Computed values

| Formula | Case | Functional | Remark | Bond length Mo-H [Å] | Shortest bond length Mo-Mo [Å] | Longest bond length Mo-Mo [Å] | Bond length Mo-Si (to the adsorbate) [Å] |
|---|---|---|---|---|---|---|---|
| bare Mo(110) | surface Mo atom (bonded to H and 10 Mo, and to Si of the adsorbate; level with the adsorbate-free surface's top heavy atom; one of 2 alike) beside reacted SiH2(NEt2)2 (split into C8H21N2Si (on Mo) and H (on Mo)), coverage 0.65 per nm² | r2SCAN+rVV10 | other products may be lower | 1.81 | 2.67 | 3.16 | 2.51 |